| crystal | symmetry | functional | heat of formation [eV atom⁻¹] |
|---|---|---|---|
| CsSnAs | P63mc, #186 | r2SCAN+rVV10 | -0.50 |
| KNaPd2H6 | Fm-3m | r2SCAN meta-GGA | -0.25 |